Calculated properties

Within GGA-PBEsol, MgHg$_{3}$ZnTe$_{5}$ [R3m] (uniaxial strain ∥ [11$\bar{2}$0]: -2.4%) is found to have a lowest optical phonon at the zone centre (negative if imaginary) of 16.42 cm⁻¹.
Within PET-OMat-S (machine-learned potential), Ta2Ni [I4/mmm] is found to have a lowest optical phonon at the zone centre (negative if imaginary) of 96.84 cm⁻¹.
ZnO [P3m1] ((0001)-plane biaxial strain: -1.2%) was studied in Tersoff (force field), where its lowest optical phonon at the zone centre (negative if imaginary) equals 23.43 cm⁻¹.
Within GGA-PBEsol, IrPt3Rh4 [R-3m] (at 3 GPa) is found to have a lowest optical phonon at the zone centre (negative if imaginary) of 107.8 cm⁻¹.
Within SevenNet-l3i5 (machine-learned potential), LiLaCoAl$_{2}$ [P4/mmm] is found to have a lowest optical phonon at the zone centre (negative if imaginary) of -93.40 cm⁻¹.
Ba$_{3}$SrTa$_{2}$S$_{9}$ [P$\bar{3}$m1] was studied in r²SCAN+D3(BJ)-ATM, where its lowest optical phonon at the zone centre (negative if imaginary) equals -83.41 cm⁻¹.
Hg$_{3}$Zn$_{5}$S$_{5}$Se$_{3}$ [P3m1] ((0001)-plane biaxial strain: -1.2%) was studied in Stillinger-Weber (force field), where its lowest optical phonon at the zone centre (negative if imaginary) equals 22.47 cm⁻¹.
Within GGA-PBEsol, Zr$_{2}$MoCu [P4/mmm] is found to have a lowest optical phonon at the zone centre (negative if imaginary) of 100.3 cm⁻¹.